Formula  Symmetry  Theory  Result
Sc2Zr5In  Amm2  r2SCAN meta-GGA  imaginary part of the dielectric constant due to interband transitions at 0.5 eV 78; imaginary part of the dielectric constant due to interband transitions at 0.75 eV 61; imaginary part of the dielectric constant due to interband transitions at 1 eV 51; imaginary part of the dielectric constant due to interband transitions at 1.25 eV 40; imaginary part of the dielectric constant due to interband transitions at 1.5 eV 30; imaginary part of the dielectric constant due to interband transitions at 2 eV 20
Na6TiBr8  No. 166  r2SCAN+U+rVV10  electron effective mass mn* (density of states) 4.3 m_0; conduction band effective density of states Nc at 300 K 2.2e+20 per cm³; energy difference from the first conduction band to the next with the same spin 0.48 eV; spin splitting between the conduction band edges 0.56 eV; effective hole mass 17 m_0; DOS effective mass m*_DOS (holes) 8.9 m_0
La3Cu3Bi4  No. 220  r2SCAN+rVV10  theoretical Eg^dir (with SOC) 0.33 eV
VTc2O9  No. 36  HSE06 hybrid DFT  theoretical band gap 2.16 eV
Ba2CuAu3Ge4  No. 115  r2SCAN meta-GGA  imaginary part of the dielectric constant due to interband transitions at 0.5 eV 56; imaginary part of the dielectric constant due to interband transitions at 0.75 eV 32; imaginary part of the dielectric constant due to interband transitions at 1 eV 18; imaginary part of the dielectric constant due to interband transitions at 1.25 eV 21; imaginary part of the dielectric constant due to interband transitions at 1.5 eV 17; imaginary part of the dielectric constant due to interband transitions at 2 eV 12
Ba2TeF2  No. 139  r2SCAN with spin–orbit coupling  valence-band spin splitting Δv 0.00 meV; spin-splitting coefficient αVB 0.00 eV Å; conduction-band spin splitting 0.00 meV; spin-splitting parameter α of the conduction band 0.00 eV Å
CaMn2(P2O7)2  P1  r2SCAN+U  E(VB) − E(VB−1) in the spin channel of the valence-band maximum 0.04 eV
Cs2KSb2  No. 15  r2SCAN+rVV10  formation energy from the elements -0.54 eV atom⁻¹